* amorphous SiO$_{2}$ surface carrying 4.1 × 10¹⁴ OH/cm², band of the O-H stretch of hydrogen-bonded OH bonded to Si (the highest in wavenumber of 3 such; one mode per cell) at the reacting site before the step O-H* + O-SiMe2(NMe2)* → (O)2SiMe2* + HNMe2 (earlier: SiMe2(NMe2)2 binds at O-H and loses NMe2 as HNMe2), slab model with a cell area of 1.5 nm²: PBEsol (remark: one small patch, and a learned potential made the glass) bond length averaged over the stretching bonds 0.985 Å
* β-Si$_{3}$N$_{4}$(0001) functionalized with NH$_{2}$ at 6.0/nm² and NH at 6.0/nm², band of the Si-N stretch of NH2 bonded to Si (mixed with the motion of the slab's own bonds; 3 modes per cell) at the reacting site before the step N-H* + Hf(NMe2)4 → N-Hf(NMe2)3* + HNMe2, slab model with a cell area of 1.5 nm²: rev-vdW-DF2 bond length averaged over the stretching bonds 1.741 Å
* H/Si(001)-(2×1) (fully covered apart from the reacting sites), band of the symmetric B-H stretch of BH2 bonded to Ge and Si (one mode per cell) at the reacting site after the step B2H6(g) → BH3* + BH3(g) (at the two atoms of one dimer (bare Si and bare Ge)), slab model with a cell area of 2.4 nm²: r²SCAN+rVV10 (remark: the product may have lower forms) bond length averaged over the stretching bonds 1.196 Å, Cartesian IFC between the bonded atoms in the bond direction 21.5 eV/Å²
* hydroxylated monoclinic HfO2(-111), with 2.3 terminal OH and 2.3 bridging OH per nm², band of the O-H stretch of hydrogen-bonded OH bonded to two Hf (2 modes per cell) at the reacting site before the step OH* + EtSH → SEt* + H2O, 1.3 nm² cell: PBEsol bond length averaged over the stretching bonds 1.030 Å
* Ge(100)-(2×1), with one OH and one H on each dimer, and every OH on the same side of the row, band of the Ge-O stretch of O bonded to Ge and Si (mixed with the Si-O stretch of O bonded to Ge and Si; one mode per cell) at the reacting site after the step O-H* + SiMe3(NMe2) → O-SiMe3* + HNMe2, 1.3 nm² cell: rev-vdW-DF2 (remark: the product may have lower forms) bond length averaged over the stretching bonds 1.816 Å
* pristine Ru(0001), band of the C-H stretch of CH3 bonded to N (the highest in wavenumber of 5 such; one mode per cell) at the reacting site after the step Hf(NMe2)4 → Hf(NMe2)3* + NMe2*, slab model with a cell area of 1.0 nm²: PBEsol (remark: the product may have lower forms) bond length averaged over the stretching bonds 1.101 Å
* hydroxylated α-Al2O3(0001), with 15.3 bridging OH per nm², band of the Hf-O stretch of O bonded to two Al and Hf (mixed with the skeletal bend at Al bonded to six O; Al-O stretch of O bonded to two Al and Hf; one mode per cell) at the reacting site after the step O-HfCl3* + H2O → O-HfCl2(OH)* + HCl (earlier: HfCl4 binds at O-H and loses Cl as HCl), 1.4 nm² cell: r²SCAN+rVV10 (remark: the product may have lower forms) bond length averaged over the stretching bonds 1.979 Å, Cartesian IFC between the bonded atoms in the bond direction 15.0 eV/Å², contribution of the assigned motion to the band 33 %
* (0001) face of 4H-SiC with each surface silicon capped by a single hydrogen atom, band of the Si-H stretch of SiH bonded to three C (12 modes per cell), slab model with a cell area of 1.0 nm²: r²SCAN+rVV10 bond length averaged over the stretching bonds 1.490 Å, Cartesian IFC between the bonded atoms in the bond direction 15.8 eV/Å²